DFT results

formula; system; functional; length of the new silicon–oxygen bond in the reaction product [Å]
α-cristobalite SiO2(101) at a single-silanol coverage of 4.9 groups/nm²; etch step (*O)3SiBr + H2O(g) → (*O)3Si(OH) + HBr(g) (H2O replacing Br), periodic slab with a lateral area of 1.63 nm²; r²SCAN+rVV10; 1.63